First-principles data

## dried amorphous SiO2, with strained, exposed Si and 1.4 free OH per nm², surface O atom (bonded to Si, and to Zr of the adsorbate; 0.6 Å below the adsorbate-free surface's top heavy atom) beside reacted ZrCp(NMe2)3 (split into C9H17N2Zr (on O) and C2H6N (on Si)), coverage 0.69 per nm²
r²SCAN+rVV10 results
remark: one small patch, and a learned potential made the glass; the surface is metastable, as it has a lower form; other products may be lower
bond length O-Si: 1.60 Å
bond length O-Zr (to the adsorbate): 2.04 Å